Computed values

Formula & Space group & Case & Theory & Remark & Result & measured \\
\hline
Ti2Cr2CN3 & Cmm2 & 2 + 2 superlattice & revTPSS & - & calculated energy band gap 0.00 eV & - \\
monoclinic MnCoAs$_2$P$_2$ & P2/m, #10 & 1 + 1 superlattice & LDA & - & net spin moment 0.11 μ_B/atom & - \\
ordered In$_{0.5}$Ga$_{0.5}$AlO$_{3}$ & #8 & 1 + 1 superlattice & PBEsol & - & mass density 5.140 g/cm^3; average nearest-neighbour interatomic distance 1.848 angstrom; a 12.30 angstrom; b 3.065 angstrom; unit-cell edge length c 5.892 angstrom; β angle of the conventional unit cell 103.3 ° & - \\
rock-salt HfN & Fm$\bar{3}$m, #225 & - & PET-OMat-S (machine-learned potential) & - & heat of formation -1.81 eV atom⁻¹ & formation enthalpy = -369.3 kJ/mol, or -1.914 eV/atom (298 K) \\
Si6GeCSn4 & Pm & 1 + 1 superlattice & PBEsol & - & V/N 22.0 Å3/atom & - \\
TlGaSeTe & - & sheet & r2SCAN+D3(BJ) & doubtful: so small a gap may close between the k-points & calculated energy band gap 0.03 eV & - \\
ordered SnS$_{0.25}$Se$_{0.25}$Te$_{0.5}$ & #6 & - & HSE06@PBE & - & calculated energy band gap 0.72 eV & - \\
rhombohedral NbMo$_3$ intermetallic & R$\bar{3}$m, #166 & - & PBEsol & - & N(E) within ~0.4 eV of E$_F$ 0.531 states/eV per atom & - \\